PtCo4Pd (P2/m) (same cell size and shape as MnCo4Pd) was studied in GGA-PBEsol, where its DOS within ~0.2 eV of EF equals 0.798 states/eV per atom, its spin polarisation of the electronic states near the Fermi level equals -54.84 % and its maximum site-projected spin moment equals 1.781 Bohr magnetons.
Within BEEF-vdW, InCdAs2 (P2/m) is found to have an atomic volume of 26 Å3/atom.
gamma′-Ni3Al (Pm-3m) (biaxially strained by +2.4% in the (110) plane) was studied in HSE, where its frequency of the lowest Γ-point optical mode (negative values denote imaginary frequencies) equals 198.9 cm⁻¹.
Within SevenNet-0+D3(BJ) (machine-learned potential), GeSbSe3 (R-3) is found to have a Voigt–Reuss–Hill shear modulus of 9.76 GPa, a Hill-averaged Young's modulus of 25.48 GPa, a stiffness matrix element C11 of 53.16 GPa, a stiffness matrix element C12 of 24.50 GPa, a stiffness matrix element C13 of 14.40 GPa and a stiffness matrix element C33 of 18.76 GPa.
Within r²SCAN, BaSiSe3 (C2/m) is found to have an E_f of -1.3 eV per atom.
BiInSb2Se6 (Imm2) was studied in MS-B86bl (remark: doubtful: it includes the strain energy of another functional's geometry), where its E_f equals 0.0 eV per atom.
Co2LiSn (Fm-3m) was studied in GGA-PBEsol, where its calculated band gap equals 0.0 eV.
Within GGA-PBEsol, KPbIrH6 (P3m1) is found to have a frequency of the lowest Γ-point optical mode (negative values denote imaginary frequencies) of 61.65 cm⁻¹, an orientationally averaged electronic relative permittivity εr,∞ of 5.721, a zero-frequency electronic refractive index (directional average) of 2.392 and a linear birefringence (e-ray index minus o-ray index) of -0.548.